AlIn2B3N6 (P31m, No. 157) | DFT-PBEsol | density: 5.367 g/cm³ | mean distance to the nearest neighbour: 1.682 Å | lattice constant a: 5.158 Å | lattice constant c: 5.010 Å | mean distance from Al to its 4 nearest neighbours: 1.846 Å | mean distance from In to its 4 nearest neighbours: 2.061 Å